Simulation summary

Compound & Space group & Case & Functional & Seebeck coefficient at 900 K (doping 1e+18 per cm³) [μV/K] & Seebeck coefficient at 900 K (doping 1e+19 per cm³) [μV/K] & Seebeck coefficient at 900 K (doping 1e+20 per cm³) [μV/K] & Seebeck coefficient at 900 K (doping 1e+21 per cm³) [μV/K] \\
\hline
Sr$_2$CaSnSe$_4$ (strontium calcium tin selenide) & P2/m & hole carriers & HSE06 + SOC & 700 & 502 & 310 & 144 \\
C$_2$H$_2$BrN$_3$Zn & P2$_1$/c & negative charge carriers (e⁻) & HSE06 + SOC & -769 & -571 & -372 & -172 \\